Computed values

bare Mo(110), N atom (bonded to 2 C and Ta, and to Mo of the surface; one of 3 alike) of intact adsorbed Ta(NMe2)5, coverage 0.89 per nm² | r²SCAN ΔSCF on r²SCAN+rVV10 geometries (remark: not checked against measurements; partly dissociated, with a bond stretched by over 18%; at best metastable, as a reacted form is lower) | core-level N 1s binding-energy shift (relative to N bonded to 2 C and Ta in gaseous Ta(NMe2)5, a mean over 5 such atoms, after adding the adsorbate-free surface's work function): 0.30 eV | initial-state part of the N 1s shift (relative to N bonded to 2 C and Ta in gaseous Ta(NMe2)5, a mean over 5 such atoms, after adding the adsorbate-free surface's work function): 2.40 eV | final-state (screening) part of the N 1s shift (relative to N bonded to 2 C and Ta in gaseous Ta(NMe2)5, a mean over 5 such atoms, after adding the adsorbate-free surface's work function): -2.10 eV
clean NiSi(010) (Pnma setting, b the shortest axis), N atom (bonded to 2 C and Sn; one of 2 alike) of intact adsorbed Sn(NMe2)4, at a coverage of 0.44/nm² | r²SCAN ΔSCF on r²SCAN+rVV10 geometries (remark: not checked against measurements; the thin slab distorts; the surface is metastable, as it has a lower form; at best metastable, as a reacted form is lower) | N 1s BE shift vs. N bonded to 2 C and Sn in Sn(NMe2)4(g) (WF of adsorbate-free surface added): -1.51 eV | N 1s core-level shift excluding final-state screening (vs. N coordinated to 2 C and one Sn in Sn(NMe2)4 gas, adsorbate-free substrate work function added): 0.31 eV | final-state (screening) part of the N 1s shift (relative to N bonded to 2 C and Sn in gaseous Sn(NMe2)4, after adding the adsorbate-free surface's work function): -1.82 eV
hydroxylated ($\bar{1}$11) face of monoclinic-phase ZrO$_{2}$ bearing 4.5 bridging OH groups per square nanometer, N atom (bonded to 2 H and N, and to Zr of the surface) of intact adsorbed N2H4, at a coverage of 0.75/nm² | r²SCAN ΔSCF on r²SCAN+rVV10 geometries (remark: not checked against measurements) | N 1s core-level shift with respect to N bound to 2 H and another N in gaseous N$_{2}$H$_{4}$: -0.46 eV | ΔBE_initial-state(N 1s) vs. N bonded to 2 H and N in N$_{2}$H$_{4}$(g): 1.38 eV | core-hole screening contribution to the N 1s binding energy shift with respect to N bound to 2 H and another N in gaseous N$_{2}$H$_{4}$: -1.84 eV
GaN with Si$_{3}$N$_{4}$ films on its polar faces, N atom (bonded to 3 Si at 1.71 to 1.80 Å; 0.0 Å from the defect's centre; 3.2 Å into the amorphous Si3N4 from the interface at the Ga face (0001) of GaN) at an N dangling bond (backed by two Si) (charge -1; 3.2 Å into the amorphous Si3N4 from the interface at the Ga face (0001) of GaN) in a stack | r²SCAN ΔSCF on HSE06 geometries (remark: atoms' shifts narrowly missed their lab check; one small model of the interface; the defect has rebonded away from its first site) | XPS binding-energy shift of N 1s from the same atom's defect-free value: -0.99 eV